{"formula": "TiZrTaSe6", "sg": "P3m1", "case": "-0.75% (0001) biaxial strain", "xc": "rVV10", "N(E) within ~0.2 eV of EF [states/eV per atom]": 0.416, "E_strain [meV atom⁻¹]": 0.945, "mean in-plane stress σ∥ (positive = tensile) [GPa]": -0.966}
{"formula": "PdB", "sg": "I41/amd", "xc": "DFT (PBEsol)", "remark": "doubtful: it relaxed to a cell whose proportions differ from the given one's by over 8%", "N(E) within ~0.2 eV of EF [states/eV per atom]": 0.575}
{"formula": "Nb2GaAl3", "sg": "R-3m", "case": "at 3 GPa", "xc": "BEEF-vdW", "N(E) within ~0.2 eV of EF [states/eV per atom]": 0.581}
{"formula": "NbPt2", "sg": "Immm", "xc": "DFT (PBEsol)", "N(E) within ~0.2 eV of EF [states/eV per atom]": 0.539, "average Fermi velocity [10⁵ m/s]": 6.191}
{"formula": "MnCo2Ge", "sg": "Fm-3m", "experimental value": "ordered moment 3.6 μB (L21, for Mn)", "xc": "r2SCAN meta-GGA", "N(E) within ~0.2 eV of EF [states/eV per atom]": 0.322, "average Fermi velocity [10⁵ m/s]": 5.358, "spin polarization near the Fermi level [%]": 78.13, "max. atomic spin moment ms [μB]": 3.246}
{"formula": "Nb5Mo", "sg": "P4/mmm", "xc": "HSE06 hybrid DFT", "N(E) within ~0.2 eV of EF [states/eV per atom]": 0.970}
{"formula": "YTiCu2", "sg": "P4/mmm", "case": "using the YTiRu2 cell parameters", "xc": "HSE06 hybrid DFT", "N(E) within ~0.2 eV of EF [states/eV per atom]": 0.577, "spin polarization near the Fermi level [%]": 7.78, "max. atomic spin moment ms [μB]": 0.905}
{"formula": "Mg2AuN", "sg": "R3m", "xc": "optB88-vdW", "N(E) within ~0.2 eV of EF [states/eV per atom]": 0.130}